First-principles data

Formula & Symmetry & Method & Result \\
\hline
Sr3SnSe4 & Pmm2 & r2SCAN and r2SCAN+rVV10 & electronic permittivity 7.51; ionic permittivity 18.9; refractive index 2.74; birefringence 0.463; reflectance below the gap 0.217; electronic polarisability 39.0 Å³ per formula unit \\
Ba₂HfTe₂S₂ & I4/mmm & r2SCAN+rVV10 and r2SCAN & mean longitudinal polar phonon 26 meV \\